Computed values

formula & symmetry & case & theory & remark & result \\
\hline
HfO2 & Pca21 & N on O's site, on the O site with 4 Hf neighbours at a mean 2.18 Å, net spin 1 μB at charge 0 and 0 μB at charge -1, in a metastable form at charge 0 & HISS & such barriers missed their lab check, and real ones can be far lower & classical electron capture barrier at charge 0 from the configuration coordinate diagram 2.06 eV; Marcus-theory energy barrier to electron capture, initial charge 0 2.13 eV; Marcus barrier height for hole trapping at the defect with charge -1 0.14 eV \\
zinc oxide & - & vanadium dopant on a zinc site, N↑ − N↓ equivalent to 1 μB at q = +2 and 2 μB at q = +1 & hybrid DFT (HSE06) & such barriers missed their lab check, and real ones can be far lower & classical electron capture barrier at charge +2 from the configuration coordinate diagram 0.00 eV; Marcus-theory energy barrier to electron capture, initial charge +2 0.00 eV; E_b,p (classical, CC diagram, q = +1 before capture) 0.02 eV; Marcus barrier height for hole trapping at the defect with charge +1 0.02 eV \\
m-zirconium dioxide & - & bismuth dopant on a zirconium site, N↑ − N↓ equivalent to 0 μB at q = +1 and 1 μB at q = 0 & DD-r²SCAN & one charge is never the lowest (negative U); from an extrapolated curve; such barriers missed their lab check, and real ones can be far lower & classical electron capture barrier at charge +1 from the configuration coordinate diagram 1.23 eV \\
rutile titanium dioxide & - & ruthenium dopant on a titanium site, N↑ − N↓ equivalent to 2 μB at q = +2 and 3 μB at q = +1 & DD-r²SCAN & depends on the cell's size; the host also self-traps holes; from an extrapolated curve; such barriers missed their lab check, and real ones can be far lower & E_b,p (classical, CC diagram, q = +1 before capture) 0.02 eV; Marcus barrier height for hole trapping at the defect with charge +1 0.03 eV \\
sapphire (aluminum oxide) & - & zinc dopant on an aluminum site, N↑ − N↓ equivalent to 2 μB at q = +1 and 1 μB at q = 0 & hybrid DFT (HSE06) & the carrier changes its orbital on the way; such barriers missed their lab check, and real ones can be far lower & E_b,p (classical, CC diagram, q = 0 before capture) 0.01 eV; Marcus barrier height for hole trapping at the defect with charge 0 0.01 eV \\
HZO & Pc & tantalum dopant on a hafnium site, N↑ − N↓ equivalent to 0 μB at q = -3 and 1 μB at q = -4 & DD-r²SCAN & from an extrapolated curve; such barriers missed their lab check, and real ones can be far lower & classical electron capture barrier at charge -3 from the configuration coordinate diagram 0.06 eV; Marcus-theory energy barrier to electron capture, initial charge -3 0.07 eV \\
β-silicon nitride & P6₃/m & defect pair of a carbon dopant on a nitrogen site and a vacancy on the nitrogen sublattice, on N bonded to 3 Si at 1.74 Å on average and N bonded to 3 Si at 1.74 Å on average, magnetization 0 μB per cell at charge -2 and 1 μB per cell at charge -3 & DD-r²SCAN & the pair isn't bound at some charges; such barriers missed their lab check, and real ones can be far lower & classical electron capture barrier at charge -2 from the configuration coordinate diagram 0.00 eV; Marcus-theory energy barrier to electron capture, initial charge -2 0.01 eV \\
aluminum nitride & - & iridium dopant on an aluminum site, N↑ − N↓ equivalent to 0 μB at q = +2 and 1 μB at q = +1 & hybrid DFT (HSE06) & such barriers missed their lab check, and real ones can be far lower & E_b,p (classical, CC diagram, q = +1 before capture) 0.27 eV; Marcus barrier height for hole trapping at the defect with charge +1 0.23 eV \\
4H-SiC & P63mc & Al on Si's site next to Ge on Si's site, on the hexagonal site of Si and the hexagonal site of Si, net spin 1 μB at charge 0 and 0 μB at charge -1 & DD-r²SCAN & the pair isn't bound at some charges; from an extrapolated curve; such barriers missed their lab check, and real ones can be far lower & E_b,p (classical, CC diagram, q = -1 before capture) 0.05 eV \\
zinc-blende GaAs & F-43m & vacancy of As next to interstitial H, net spin 0 μB at charge +2 and 1 μB at charge +1, in a metastable form at charge +1 & hybrid DFT (HSE06) & one charge is never the lowest (negative U); one vibration describes it poorly; such barriers missed their lab check, and real ones can be far lower & classical electron capture barrier at charge +2 from the configuration coordinate diagram 0.14 eV; Marcus-theory energy barrier to electron capture, initial charge +2 0.00 eV; E_b,p (classical, CC diagram, q = +1 before capture) 0.04 eV; Marcus barrier height for hole trapping at the defect with charge +1 0.05 eV \\
β-gallium(III) oxide & C2/m & cobalt dopant on a gallium site, Ga sublattice position coordinated by 6 O atoms, mean separation 2.00 Å, total spin magnetization 0 μB (charge state 0), 1 μB (charge state -1), metastable state of the -1 defect & DD-r²SCAN & the spin is unsure; a lower electronic state was found; a real capture probably passes through an excited state; such barriers missed their lab check, and real ones can be far lower & classical electron capture barrier at charge 0 from the configuration coordinate diagram 0.04 eV; Marcus-theory energy barrier to electron capture, initial charge 0 0.04 eV \\